{"compound": "MgCu3S4", "space_group": "P4mm", "method": "SevenNet-l3i5 (machine-learned potential)", "cell volume per atom [Å³ per atom]": 18.1}
{"compound": "AgCrTe2", "space_group": "R3m", "system": "under biaxial strain of +3% in the (0001) plane", "method": "SevenNet-l3i5 (machine-learned potential)", "remark": "without LO-TO splitting", "top zone-centre optical mode [cm⁻¹]": 185}